Computed values

HSE06 on r2SCAN geometries gives an O vacancy holding one H (charge 0; as H on metal; the missing O was bonded to 2 In and 1 Ga; nearest metals Ga at 1.6 Å, In at 2.3 Å, In at 3.2 Å, Ga at 3.3 Å and In at 3.6 Å) in amorphous InGaZnO4 of low density (4.75 g/cm³) (remark: not checked against measurements; a learned potential made the glass; this form is never the stable one in HSE06) a standard deviation of the whole ESR pattern from In, Ga and H hyperfine splittings of 841.3 mT, a standard deviation of the whole ESR pattern from In, Ga and H hyperfine splittings (without the nucleus that adds most) of 32.5 mT and a participation ratio of the spin (as a share of a cell of about 170 atoms) of 0.021.